We ran PET-MAD-S 1.6 (machine-learned potential) on the (11-20) surface of ScGaN2 [P3m1] (10.1 Å film) and found that its γ<sub>surf</sub> is 1.47 J/m².

When the (100) tetragonal perovskite strontium hafnium oxide surface (5.8 Å thick) is calculated with SCAN (remark: doubtful: it includes the strain energy of another functional's geometry), the γ<sub>surf</sub> is 1.23 J/m².

We ran PBEsol on a (10-10)-oriented surface of tungsten monocarbide (WC) [P6<sub>3</sub>/mmc, no. 194] (5.1 Å thick) (remark: doubtful: it includes the strain energy of another functional's geometry) and found that its γ<sub>surf</sub> is 3.04 J/m². In the lab, WC (P-6m2) shows a mean surface energy of 2.8 J/m².

When the (0001) PbTi<sub>3</sub> surface [P6<sub>3</sub>/mmc, no. 194] (7.0 Å thick) is calculated with PBE (remark: doubtful: it includes the strain energy of another functional's geometry), the γ<sub>surf</sub> is 1.39 J/m².

When the (11-20) L11 CuNi surface [R-3m, no. 166] (5.0 Å thick) is calculated with MACE-MPA-0 (machine-learned potential), the γ<sub>surf</sub> is 1.99 J/m².

We ran LAK on a (001)-oriented surface of cadmium metastannate (CdSnO<sub>3</sub>) [C2/m, no. 12] (14.1 Å thick) (remark: doubtful: it includes the strain energy of another functional's geometry) and found that its γ<sub>surf</sub> is 1.12 J/m².

When the (100) WMoN surface [I-4m2, no. 119] (8.5 Å thick) is calculated with LDA (remark: doubtful: it includes the strain energy of another functional's geometry), the γ<sub>surf</sub> is 2.49 J/m².

We ran PBE on the (010) surface of Ta2O5 [Pmmn] (6.6 Å film) and found that its γ<sub>surf</sub> is 0.65 J/m².

We ran PBEsol on the (100) TiBrCl surface [P4/nmm, no. 129] (6.9 Å thick) (remark: doubtful: it includes the strain energy of another functional's geometry) and found that its γ<sub>surf</sub> is 0.32 J/m².

We ran MACE-MPA-0 (machine-learned potential) on the (010) orthorhombic dicadmium stannate surface (10.0 Å thick) and found that its γ<sub>surf</sub> is 0.80 J/m².

We ran rigid-ion Morse (force field) on the (010) ordered Mg<sub>0.6</sub>Zn<sub>0.4</sub>O surface [Immm, no. 71] (8.6 Å thick) and found that its γ<sub>surf</sub> is 1.07 J/m².

We ran SevenNet-0 (machine-learned potential) on the (11-20) surface of NaCrSe2 [R-3m] (3.7 Å film) and found that its γ<sub>surf</sub> is 0.32 J/m².

We ran PET-OMat-S (machine-learned potential) on the (100) In<sub>3</sub>AsSb<sub>2</sub> surface [Imm2, no. 44] (6.9 Å thick) and found that its γ<sub>surf</sub> is 0.39 J/m².

We ran PET-MAD-S 1.6 (machine-learned potential) on a (001)-oriented surface of nickel diantimonide (NiSb<sub>2</sub>) [Pnnm, no. 58] (9.7 Å thick) and found that its γ<sub>surf</sub> is 1.01 J/m².

We ran r2SCAN on the (110) IrRhAl<sub>2</sub> surface [P4/mmm, no. 123] (10.5 Å thick) and found that its γ<sub>surf</sub> is 2.05 J/m².

We ran PBE+D3(BJ) on a (001)-oriented surface of indium metal (In) [Cmce, no. 64] (12.6 Å thick) (remark: doubtful: it includes the strain energy of another functional's geometry) and found that its γ<sub>surf</sub> is 0.53 J/m². As measured, In (I4/mmm) has a mean surface energy of 0.63 J/m² (generally measured just below the melting point).

We ran r2SCAN on the (001) orthorhombic monostrontium ruthenate surface (5.5 Å thick) (remark: doubtful: it includes the strain energy of another functional's geometry) and found that its γ<sub>surf</sub> is 1.24 J/m².

When the (001) SbTe<sub>2</sub>I surface [Pmma, no. 51] (5.7 Å thick) is calculated with PET-MAD-S 1.6 (machine-learned potential), the γ<sub>surf</sub> is 0.29 J/m².

When the (100) surface of Y4SeSTe4 [Imm2] (8.9 Å film) is calculated with LDA, the γ<sub>surf</sub> is 0.72 J/m².

When the (100) Cd<sub>2</sub>ZnS<sub>2</sub>Se surface [I-4m2, no. 119] (6.1 Å thick) is calculated with PBEsol+D3 (remark: doubtful: it includes the strain energy of another functional's geometry), the γ<sub>surf</sub> is 0.68 J/m².

We ran WC on the (110) Mn<sub>2</sub>CoNi surface [P4/mmm, no. 123] (8.1 Å thick) (remark: doubtful: it includes the strain energy of another functional's geometry) and found that its γ<sub>surf</sub> is 2.39 J/m².

We ran PBE on the (001) Ta<sub>3</sub>Ge<sub>2</sub>Si<sub>4</sub> surface [C2, no. 5] (13.3 Å thick) and found that its γ<sub>surf</sub> is 1.97 J/m².

We ran PBE on the (100) ordered GaAs<sub>0.2</sub>Sb<sub>0.8</sub> surface [I-4m2, no. 119] (4.3 Å thick) and found that its γ<sub>surf</sub> is 0.37 J/m².

When the (10-10) dhcp copper surface (8.9 Å thick) is calculated with PBE, the γ<sub>surf</sub> is 1.35 J/m². Experiment gives Cu (Fm-3m) a mean surface energy of 1.6 J/m² (solid just below melting point, approximate).